Computed values

Q: What does rVV10 give for a sheet of tetragonal iron(II) sulfide (layer count 5) (remark: doubtful)?
A: The mean distance to the nearest neighbour is 2.184 Å, the height between the outermost atoms is 22.60 Å and the mean spacing of the layers is 5.034 Å.